At the r²SCAN level, BaRh2P2 (C2/c) shows a Rh–P nearest-neighbor distance of 2.29 Å and a Ba–P nearest-neighbor distance of 3.21 Å.